Computed values

| Crystal | Space group | Method | Compression modulus [GPa] |
|---|---|---|---|
| AsLa2Te | R-3m, No. 166 | LDA | 71 |
| copper zirconium selenide Cu2ZrSe3 | C2/m, No. 12 | PET-OMAD-S+D3(BJ) (machine-learned potential) | 62 |
| Pd-Pb compound Pd7Pb | I4/mmm, No. 139 | HSE | 158 |
| yttrium cobalt germanide Y2Co3Ge | R-3m, No. 166 | GGA-PBEsol | 138 |
| titanium zinc silicide TiZn2Si | P4/mmm, No. 123 | HSEsol | 134 |
| Pt-Ag compound Pt2Ag3 | R-3m, No. 166 | GGA-PBEsol | 182 |
| Ti-In compound TiIn6 | Fm-3m, No. 225 | HSE | 57 |
| scandium hafnium sulfide ScHfS | P4/nmm, No. 129 | GGA-PBEsol | 100 |